We ran ωB97M-V//ωB97X-D3(BJ) on gaseous FeCpEt(CO)⁺ (doublet, cation of: carbonyl(cyclopentadienyl)(ethyl)iron) and found that its electronic energy of the S = 3/2 state relative to the S = 1/2 state is 0.45 eV.
When an In atom (bonded to 6 O at 2.08 to 2.29 Å) in amorphous In-Ga-Zn oxide (In:Ga:Zn = 4:2:3) (defect-free, quenched sample 5) is calculated with HSE06 on r2SCAN geometries (remark: such values missed their lab check, which had only other elements; a learned potential made the glass), the C_Q (e²qQ/h) of ¹¹⁵In is -271 MHz.